Computed values

1. HfO2(-111) (monoclinic, hydroxylated, 2.3 terminal OH nm⁻² + 2.3 bridging OH nm⁻²), C atom (bonded to 3 H and N; one of 8 alike) of intact adsorbed Zr(NMe2)4, θ = 0.76 nm⁻²: r2SCAN ΔSCF on r2SCAN+rVV10 geometries (remark: not checked against measurements; at best metastable, as a reacted form is lower) shift in C 1s binding energy from C bonded to 3 H and N in gas-phase Zr(NMe2)4 (mean over 8 atoms) -0.81 eV, initial-state part of the C 1s shift (relative to C bonded to 3 H and N in gaseous Zr(NMe2)4, a mean over 8 such atoms) 0.37 eV, relaxation (final-state) contribution to the C 1s core-level shift relative to C bonded to 3 H and N in gaseous Zr[N(CH3)2]4, mean over 8 such atoms -1.18 eV
2. pristine Cu2O (111) facet, C atom (in C13H17HfO; bonded to 3 H and C; one of 2 alike) of reacted Hf(MeCp)2Me(OMe) (split into C13H17HfO (on O) and CH3 (on Cu)), θ = 0.81 nm⁻²: PBEsol ΔSCF on r2SCAN+rVV10 geometries (remark: not checked against measurements; another termination may be more stable; the surface is metastable, as it has a lower form; includes a rearrangement of the slab; other products may be lower) core-level C 1s binding-energy shift (relative to C bonded to 3 H and C in gaseous Hf(MeCp)2Me(OMe)) -0.41 eV